PBE+D3(BJ) predicts that HfPtSe$_{2}$Te$_{2}$ in Pm has a theoretical density of 8.923 g/cm³, a mean nearest-neighbour (NN) spacing of 2.623 Å, a lattice parameter a of 6.130 Å, a unit-cell parameter b of 3.837 Å, a lattice parameter c of 6.226 Å and an angle between the a and c axes of the conventional cell of 91.15 deg. PBE predicts that NiRhCo$_{2}$ in R$\bar{3}$m has a theoretical density of 9.694 g/cm³, a mean nearest-neighbour (NN) spacing of 2.515 Å, a lattice parameter a of 2.583 Å, a lattice parameter c of 24.85 Å and a mean bond length between the Ni site and its 12 nearest neighbours of 2.537 Å. PBEsol predicts that MnFeGa4O8 in F-43m (-1.2% uniaxial strain along [110]) (remark: not the ground state) has a theoretical density of 5.796 g/cm³, a mean nearest-neighbour (NN) spacing of 1.992 Å, a shortest O–neighbor distance in the first coordination shell of 1.985 Å, a maximum first-shell O–neighbour separation r$_{max}$ of 2.020 Å and a mean ε$_{trans}$ of 0.393 %. PBEsol gives Sr$_{2}$ZrTiO$_{6}$ in P4/mmm a theoretical density of 5.245 g/cm³, a mean nearest-neighbour (NN) spacing of 2.131 Å, a lattice parameter a of 4.031 Å, a lattice parameter c of 7.994 Å and a mean bond length between the Zr site and its 6 nearest neighbours of 2.041 Å. PBE gives MgZnTe$_{2}$ in P3m1 a theoretical density of 4.476 g/cm³, a mean nearest-neighbour (NN) spacing of 2.725 Å, a lattice parameter a of 4.471 Å, a lattice parameter c of 14.78 Å and a mean bond length between the Te site and its 4 nearest neighbours of 2.750 Å. PBEsol gives YAlN2 in R-3m a theoretical density of 5.288 g/cm³, a mean nearest-neighbour (NN) spacing of 2.202 Å, a lattice parameter a of 3.197 Å, a lattice parameter c of 15.32 Å and a mean bond length between the Y site and its 6 nearest neighbours of 2.341 Å. PBEsol predicts that CrTiCN in R3m has a theoretical density of 5.796 g/cm³, a mean nearest-neighbour (NN) spacing of 2.052 Å, a lattice parameter a of 2.971 Å, a lattice parameter c of 14.16 Å and a mean bond length between the Cr site and its 6 nearest neighbours of 2.060 Å. PBEsol gives Ba$_{3}$P in P6$_{3}$/mcm a theoretical density of 3.413 g/cm³, a mean nearest-neighbour (NN) spacing of 3.086 Å, a lattice parameter a of 7.925 Å, a lattice parameter c of 7.924 Å and a mean bond length between the P site and its 6 nearest neighbours of 3.086 Å. PBEsol predicts that SiSn in Pmma has a theoretical density of 4.569 g/cm³, a mean nearest-neighbour (NN) spacing of 2.511 Å, a lattice parameter a of 4.163 Å, a unit-cell parameter b of 4.247 Å, a lattice parameter c of 6.035 Å and a mean bond length between the Sn site and its 4 nearest neighbours of 2.675 Å. rev-vdW-DF2 predicts that ScGe$_{2}$GaTe$_{5}$ in P3m1 has a theoretical density of 5.955 g/cm³, a mean nearest-neighbour (NN) spacing of 2.845 Å, a lattice parameter a of 4.116 Å, a lattice parameter c of 17.07 Å and a mean bond length between the Ga site and its 6 nearest neighbours of 2.963 Å. PBEsol gives GaAl$_{5}$N$_{6}$ in Pm a theoretical density of 3.759 g/cm³, a mean nearest-neighbour (NN) spacing of 1.896 Å, a lattice parameter a of 5.383 Å, a unit-cell parameter b of 3.111 Å, a lattice parameter c of 7.616 Å and an angle between the a and c axes of the conventional cell of 90.05 deg. PBEsol gives RbAu$_{3}$BrICl$_{2}$ in P4/mmm a theoretical density of 7.367 g/cm³, a mean nearest-neighbour (NN) spacing of 2.802 Å, a lattice parameter a of 5.603 Å and a mean bond length between the Au site and its 6 nearest neighbours of 3.009 Å. PBE+D3(BJ) gives gold dioxide (AuO$_{2}$) in Cmcm a theoretical density of 9.296 g/cm³. PBE+D3(BJ) predicts that WReSe$_{4}$ in P$\bar{6}$m2 has a theoretical density of 9.659 g/cm³, a mean nearest-neighbour (NN) spacing of 2.530 Å, a lattice parameter a of 3.279 Å and a mean bond length between the W site and its 6 nearest neighbours of 2.538 Å. PBE predicts that γ-Si3N4 in Fd-3m has a theoretical density of 3.946 g/cm³, a mean nearest-neighbour (NN) spacing of 1.816 Å, a lattice parameter a of 7.787 Å and a closest interatomic contact involving silicon of 1.786 Å. Experiment gives Si3N4 (Fd-3m) a density of 4.012 g/cm³ (γ (cubic spinel), polycrystal) and a = 7.8 Å (γ, powder, X-ray diffraction). PBEsol predicts that SiWO$_{5}$ in I4mm has a theoretical density of 4.700 g/cm³, a mean nearest-neighbour (NN) spacing of 1.716 Å, a lattice parameter a of 4.912 Å, a lattice parameter c of 8.549 Å and a mean bond length between the Si site and its 5 nearest neighbours of 1.706 Å. PBE gives Al$_{3}$B$_{5}$Ge in Amm2 a theoretical density of 3.641 g/cm³, a mean nearest-neighbour (NN) spacing of 1.976 Å, a lattice parameter a of 3.572 Å, a unit-cell parameter b of 3.116 Å, a lattice parameter c of 17.02 Å and a mean bond length between the Ge site and its 3 nearest neighbours of 2.042 Å. PBE gives PbSrSn$_{2}$O$_{6}$ in I$\bar{4}$2m a theoretical density of 7.540 g/cm³, a mean nearest-neighbour (NN) spacing of 2.193 Å, a lattice parameter a of 5.750 Å, a lattice parameter c of 8.369 Å and a mean bond length between the Pb site and its 12 nearest neighbours of 2.916 Å. PBE gives AlSr$_{2}$VO$_{6}$ in P4/mmm a theoretical density of 5.104 g/cm³, a mean nearest-neighbour (NN) spacing of 2.043 Å, a lattice parameter a of 3.838 Å, a lattice parameter c of 7.711 Å and a mean bond length between the Al site and its 6 nearest neighbours of 1.948 Å. rev-vdW-DF2 predicts that Sb$_{4}$NI in P3m1 has a theoretical density of 6.623 g/cm³, a mean nearest-neighbour (NN) spacing of 2.790 Å, a lattice parameter a of 3.880 Å, a lattice parameter c of 24.16 Å and an avg. 1NN shell distance (Sb site) of 2.808 Å. PBEsol gives YMg$_{2}$ in Fd$\bar{3}$m a theoretical density of 3.007 g/cm³, a mean nearest-neighbour (NN) spacing of 3.167 Å, a lattice parameter a of 8.469 Å and a mean bond length between the Y site and its 16 nearest neighbours of 3.550 Å. rev-vdW-DF2 predicts that MoReTe$_{4}$ in P$\bar{6}$m2 has a theoretical density of 8.586 g/cm³, a mean nearest-neighbour (NN) spacing of 2.718 Å, a lattice parameter a of 3.593 Å, a lattice parameter c of 13.71 Å and a mean bond length between the Te site and its 3 nearest neighbours of 2.718 Å. PBE predicts that RuCoPtSi6 in Imm2 has a theoretical density of 6.571 g/cm³ and a lattice parameter a of 3.877 Å. PBEsol gives ZrSi$_{4}$CGe$_{4}$ in Cm a theoretical density of 4.368 g/cm³, a mean nearest-neighbour (NN) spacing of 2.210 Å, a lattice parameter a of 13.23 Å, a unit-cell parameter b of 3.468 Å, a lattice parameter c of 9.570 Å and an angle between the a and c axes of the conventional cell of 118.8 deg. LDA predicts that Ge3SSeTe in P3m1, no. 156 has a theoretical density of 5.809 g/cm³, a mean nearest-neighbour (NN) spacing of 2.673 Å, a lattice parameter a of 3.928 Å, a lattice parameter c of 9.767 Å and a mean bond length between the Ge site and its 6 nearest neighbours of 2.800 Å. PBE+D3(BJ) gives Ca$_{2}$SrSnF$_{8}$ in P4mm a theoretical density of 3.927 g/cm³, a mean nearest-neighbour (NN) spacing of 2.251 Å, a lattice parameter a of 4.420 Å, a lattice parameter c of 9.492 Å and a mean bond length between the Sr site and its 5 nearest neighbours of 2.333 Å. PBEsol gives Co8GeN in P-42m a theoretical density of 8.030 g/cm³, a mean nearest-neighbour (NN) spacing of 2.041 Å, a lattice parameter a of 3.410 Å, a lattice parameter c of 9.923 Å and a mean bond length between the Ge site and its 4 nearest neighbours of 2.338 Å. PBEsol gives TaNbW2 in Pm a theoretical density of 16.16 g/cm³ and a mean nearest-neighbour (NN) spacing of 2.751 Å. PBEsol gives Al$_{4}$Ga$_{3}$Sb$_{5}$As$_{2}$ in R3m a theoretical density of 4.662 g/cm³, a mean nearest-neighbour (NN) spacing of 2.579 Å, a lattice parameter a of 4.262 Å, a lattice parameter c of 73.06 Å and a mean bond length between the Sb site and its 4 nearest neighbours of 2.642 Å. PBE gives FePtB2 in Amm2 a theoretical density of 11.94 g/cm³, a mean nearest-neighbour (NN) spacing of 2.027 Å, a lattice parameter a of 3.174 Å, a unit-cell parameter b of 3.156 Å, a lattice parameter c of 7.570 Å and a mean bond length between the Pt site and its 7 nearest neighbours of 2.287 Å. PBE gives Zr3Sc5Si8 in C2 a theoretical density of 4.176 g/cm³, a mean nearest-neighbour (NN) spacing of 2.603 Å, a lattice parameter a of 8.390 Å, a unit-cell parameter b of 9.928 Å, a lattice parameter c of 7.797 Å and an angle between the a and c axes of the conventional cell of 117.7 deg. rev-vdW-DF2 gives Sn$_{2}$SbTaO$_{6}$ in Amm2 a theoretical density of 6.386 g/cm³, a mean nearest-neighbour (NN) spacing of 2.046 Å, a lattice parameter a of 6.382 Å, a unit-cell parameter b of 3.832 Å, a lattice parameter c of 13.53 Å and a mean bond length between the Ta site and its 4 nearest neighbours of 1.924 Å.